With r2SCAN+rVV10 with HSE06 band edges, we obtain for tetragonal InGaSb2(100) [zincblende (110)] on cubic NbRuSb(110) a valence band offset (InGaSb2 relative to NbRuSb) of 0.0604 eV and a conduction band offset (InGaSb2 relative to NbRuSb) of -0.820 eV.